Computed values

Crystal & Symmetry & System & expt. & Theory & Remark & Result \\
\hline
trigonal YScAlN3 & P3m1, no. 156 & - & - & SevenNet-l3i5 (machine-learned potential) & - & volume 12 Å³/atom \\
rhombohedral Si5CGe4 & R3m, no. 160 & - & - & GFN1-xTB (tight binding) & - & density of states within about 0.2 eV of the Fermi level 0.054 states/eV per atom \\
monoclinic HfTi3Si4 & Pm, no. 6 & ε_biax = +1.5% in the (001) plane, all other strains zero & - & PBE & - & computed band gap 0.0 eV \\
tetragonal Ca2LaTaO6 & I4/m, no. 87 & - & - & PBE & - & computed band gap 3.6 eV \\
hexagonal Au2In & P6_3/mmc, no. 194 & - & - & PBEsol & - & volume 19 Å³/atom \\
rhombohedral Li2MnV3O8 & R3m, no. 160 & - & - & PBE & doubtful: the gap is so narrow that the bands may be inverted & hole mass (harmonic mean over directions) 2.465 m_e \\
monoclinic Hg2ZnTe3 & C2, no. 5 & - & - & RPBE+D3 & - & hole mass (harmonic mean over directions) 0.519 m_e \\
LaYSc2O6 & R32 & - & - & PBE & - & density 5.218 g/cm³; mean distance to the nearest neighbour 2.136 Å; lattice constant a 5.733 Å; lattice constant c 13.88 Å; mean distance from the Sc site to its 6 nearest neighbours 2.106 Å \\
trigonal Ga2AlAs2Sb & P3m1, no. 156 & uniaxial [11-20] strain of +0.5% & - & PBEsol & - & volume 25 Å³/atom \\
TlPI4 & Cmmm & - & - & PBE & doubtful: the gap is so narrow that the bands may be crossed or inverted & computed smallest direct gap 0.346 eV \\
beta-Ga2O3 & C2/m & - & formation enthalpy = -1089.1 kJ/mol (β, monoclinic) & LDA & doubtful: it includes the strain energy of another functional's geometry & energy of formation -2.2 eV/atom \\
W5Ge3Si7 & Fmm2 & -1% uniaxial strain along [100] & - & PBE & - & volume 14 Å³/atom \\
WMoS4 & - & isolated sheet, in-plane ε_xx = ε_yy = +1.5% & - & HSEsol & - & electron affinity 4.1 eV \\
rhombohedral ZnTe & R3m, no. 160 & - & ZnTe (F-43m): band gap = 2.3 eV (300 K) & mBJ & - & computed band gap 2.6 eV \\
trigonal HfWCN & P3m1, no. 156 & - & - & PET-OMat-S (machine-learned potential) & - & energy of formation -0.7 eV/atom \\
tetragonal Al2PSb & P-4m2, no. 115 & - & - & PBEsol & - & volume 24 Å³/atom \\
orthorhombic AlB3N4 & Amm2, no. 38 & under 1.5 GPa pressure & - & rVV10 & - & mean electron mass 0.81 m_e \\
fcc Ti & - & - & Ti (P63/mmc): Young's modulus = 103 GPa (298 K, wire); Ti (α, P63/mmc): shear modulus = 45.6 GPa & GFN1-xTB (tight binding) & - & shear modulus (Hill average) 60.70 GPa; Young's modulus (Hill average) 160.7 GPa; elastic constant C11 220.3 GPa; elastic constant C12 117.6 GPa; elastic constant C44 67.86 GPa \\
tetragonal Li2PbSbBi & P4mm, no. 99 & - & - & vdW-DF-cx & - & volume 28 Å³/atom \\
tetragonal TiWIrCu & P4mm, no. 99 & - & - & PET-OMat-S (machine-learned potential) & - & energy of formation -0.1 eV/atom \\
orthorhombic TaNbCN & Pmm2, no. 25 & ε_biax = +2.4% in the (010) plane & - & PBE & without LO-TO splitting & top optical phonon 587 cm-1 \\
MoTe4Br & - & isolated sheet & - & PBE & - & electron affinity 4.0 eV \\
trigonal InScNP & P3m1, no. 156 & ε_biax = +2.25% in the (0001) plane & - & WC & - & volume 20 Å³/atom \\
MoAl3 & I4/mmm & - & - & rev-vdW-DF2 & - & density of states within about 0.2 eV of the Fermi level 0.779 states/eV per atom; mean Fermi velocity 3.051 10⁵ m/s \\